Computed values

1. ScAlSe3 (P63/mmc, #194): SevenNet-l3i5 (machine-learned potential) shear modulus (Hill average) 20.09 GPa, Young's modulus (Hill average) 54.48 GPa, elastic constant C11 87.48 GPa, elastic constant C12 66.41 GPa, elastic constant C13 45.14 GPa, elastic constant C33 82.82 GPa
2. A-type Lu2O3 (P-3m1): PBE shear modulus (Hill average) 43.65 GPa, Young's modulus (Hill average) 119.7 GPa, elastic constant C11 267.5 GPa, elastic constant C12 150.8 GPa, elastic constant C13 102.3 GPa, elastic constant C33 193.2 GPa; vs expt.: Lu2O3 (Ia-3): Young's modulus = 200 GPa (ceramic); Lu2O3 (Mn2O3 type, Ia-3): shear modulus = 69.31 GPa (polycrystal, 293 K, 96% dense, resonance)